## amorphous In-Zn oxide (In:Zn = 1:2), In atom (neighbours O at 2.08, 2.09, 2.10, 2.14 and 2.28 Å; nearest metal Zn at 3.05 Å), defect-free, quenched sample 6
r²SCAN ΔSCF results
remark: not checked against measurements; a learned potential made the glass
In 3d binding energy relative to the average for indium in the defect-free film: 0.07 eV